Simulation summary

- (101)-oriented alpha-cristobalite SiO2 with 4.9 Q3 Si-OH surface sites per nm², band of the antisymmetric C-H stretch of CH3 bonded to Si (6 modes per cell) at the reacting site before the step O-SiMe3* + InMe3 → O-InMe2* + SiMe4 (earlier: SiMe3(NMe2) binds at O-H and loses NMe2 as HNMe2), 1.6 nm² per periodic cell: GGA-PBEsol (remark: not checked against measurements; rough, from few k-points) infrared band strength per cell, summed over the two in-plane axes 15 km/mol